DFT (r2SCAN) gives TaNiPdPt in #119 an interband ε2 (0.5 eV) of 1.4, an interband ε2 (0.75 eV) of 15, an interband ε2 (1 eV) of 21, an interband ε2 (1.25 eV) of 27, an interband ε2 (1.5 eV) of 23 and an interband ε2 (2 eV) of 28.